When AlInP2(001) [zincblende (100)] deposited on BiCuS2(001) is calculated with r2SCAN+rVV10, the ideal work of separation (W_sep) is 0.735 J m⁻², the shortest film–substrate distance is 2.23 Å and the interfacial dipole energy is -3.71e-08 eV.

We ran r2SCAN+rVV10 on R-3m CuInO2(01-12) on I41/amd HfSiO4(100) and found that its ideal work of separation (W_sep) is 1.45 J m⁻², its shortest film–substrate distance is 2.26 Å and its interfacial dipole energy is -0.958 eV.

We ran r2SCAN+rVV10 on Fm-3m Al(110) on Cmc21 ZrGeTe4(010) (remark: this method failed a lab check: work of separation) and found that its ideal work of separation (W_sep) is 0.517 J m⁻².

When Ag3AsS4(010) deposited on CuGaSe2(101) is calculated with r2SCAN+rVV10, the ideal work of separation (W_sep) is 0.393 J m⁻², the shortest film–substrate distance is 2.14 Å and the interfacial dipole energy is 0.0806 eV.

When Na(110) bonded to Ga-terminated Ti2GaC(0001) (211 MAX structure) is calculated with r2SCAN+rVV10, the separation work is 1.22 J m⁻², the work of adhesion Wad (at most 2γ_metal) is 0.526 J m⁻², the Young's contact angle is 0 degrees and the film–substrate separation is 2.15 Å.

We ran r2SCAN+rVV10 on I41/amd Sn(110) on Fm-3m ErAs(100) and found that its ideal work of separation (W_sep) is 0.824 J m⁻², its shortest film–substrate distance is 3.02 Å and its contact potential difference Φ(film) − Φ(substrate) is 0.511 eV.

When W2C(010) deposited on WC(11-20) is calculated with r2SCAN+rVV10, the ideal work of separation (W_sep) is 5.82 J m⁻², the shortest film–substrate distance is 2.07 Å and the contact potential difference Φ(film) − Φ(substrate) is -0.0602 eV.

We ran r2SCAN+rVV10 on W(110) on BaO(001) (rock salt structure) (remark: this method failed a lab check: a work of adhesion's change between two substrates) and found that its separation work is 1.40 J m⁻², its work of adhesion Wad (at most 2γ_metal) is 1.40 J m⁻² and its Young's contact angle is 130 degrees.

We ran r2SCAN+rVV10 on Ti(10-10) deposited on TaC(100) and found that its ideal work of separation (W_sep) is 3.67 J m⁻², its shortest film–substrate distance is 2.09 Å and its contact potential difference Φ(film) − Φ(substrate) is 0.302 eV.

We ran r2SCAN+rVV10 on Ra(110) deposited on BaSnO3(110) (remark: this method failed a lab check: work of separation) and found that its ideal work of separation (W_sep) is 2.11 J m⁻².

We ran r2SCAN+rVV10 on MgAg(110) deposited on SiGe(110) (remark: this method failed a lab check: work of separation) and found that its ideal work of separation (W_sep) is 2.00 J m⁻².

We ran r2SCAN+rVV10 on SmSF(001) deposited on KMgF3(100) and found that its ideal work of separation (W_sep) is 0.627 J m⁻², its shortest film–substrate distance is 2.64 Å and its interfacial dipole energy is -0.233 eV.

We ran r2SCAN+rVV10 on DyNiSb(110) deposited on GeSe(100), coincidence cell 2 and found that its ideal work of separation (W_sep) is 1.02 J m⁻², its shortest film–substrate distance is 2.33 Å and its interfacial dipole energy is -0.337 eV.

When HfIr3(111) deposited on Sb(0001) is calculated with r2SCAN+rVV10, the ideal work of separation (W_sep) is 2.25 J m⁻², the shortest film–substrate distance is 2.52 Å and the contact potential difference Φ(film) − Φ(substrate) is 0.543 eV.

When RuAl(100) deposited on TiN(100), coincidence cell 2 is calculated with r2SCAN+rVV10, the ideal work of separation (W_sep) is 3.62 J m⁻², the shortest film–substrate distance is 2.17 Å and the contact potential difference Φ(film) − Φ(substrate) is 1.56 eV.

We ran r2SCAN+rVV10 on HfSi2(010) deposited on AlGaN2(010) [wurtzite (10-10)] (remark: this method failed a lab check: work of separation) and found that its ideal work of separation (W_sep) is 2.58 J m⁻².

When MgS(100) deposited on GdGaO3(100) is calculated with r2SCAN+rVV10, the ideal work of separation (W_sep) is 0.854 J m⁻², the shortest film–substrate distance is 2.08 Å and the interfacial dipole energy is 0.234 eV.

We ran r2SCAN+rVV10 on ScAl3(111) deposited on Ag2BaS2(0001) (remark: this method failed a lab check: work of separation) and found that its ideal work of separation (W_sep) is 1.21 J m⁻².

We ran r2SCAN+rVV10 on W(110) bonded to W2C(101) (ζ-Fe2N structure) and found that its separation work is 5.03 J m⁻², its work of adhesion Wad (at most 2γ_metal) is 5.03 J m⁻², its Young's contact angle is 73.4 degrees and its film–substrate separation is 1.52 Å.

When ZnSe(111)A deposited on BaSi2O5(100) is calculated with r2SCAN+rVV10, the ideal work of separation (W_sep) is 0.469 J m⁻², the shortest film–substrate distance is 2.01 Å and the interfacial dipole energy is 1.76 eV.

We ran r2SCAN+rVV10 on Fm-3m Al(111) on Pmmn Cu3Al(100) and found that its ideal work of separation (W_sep) is 2.57 J m⁻², its shortest film–substrate distance is 2.39 Å and its contact potential difference Φ(film) − Φ(substrate) is -0.761 eV.

We ran r2SCAN+rVV10 on Al(100) deposited on CuGaO2(01-12) (remark: this method failed a lab check: work of separation) and found that its ideal work of separation (W_sep) is 1.30 J m⁻².

We ran r2SCAN+rVV10 on P-4m2 AlInAs2(100) [zincblende (110)] on P-4m2 AlInP2(100) [zincblende (110)] and found that its ideal work of separation (W_sep) is 2.08 J m⁻², its shortest film–substrate distance is 2.37 Å and its interfacial dipole energy is -0.0475 eV.

When P63/mmc MnBi(10-10) on P42/mnm RuO2(100) is calculated with r2SCAN+rVV10, the ideal work of separation (W_sep) is 2.16 J m⁻² and the shortest film–substrate distance is 1.92 Å.